gas-phase reaction AsH2(SiH3) → AsH2 + SiH3 | ωB97M-V//PBE0-D3(BJ) | bond dissociation enthalpy at 298 K 271.5 kJ/mol | Gibbs energy of reaction at 298 K and 1 bar 227 kJ/mol | Gibbs energy of reaction at 500 K and 1 bar 197 kJ/mol | Gibbs energy of reaction at 700 K and 1 bar 168 kJ/mol
the gas-phase reaction Mg(nacnac)2 → Mg(nacnac) + nacnac, nacnac: N,N'-dimethyl-2,4-pentanediiminato | ωB97M(2)//PBE0-D3(BJ) (remark: not checked against measurements) | bond dissociation enthalpy at 298 K 459.0 kJ/mol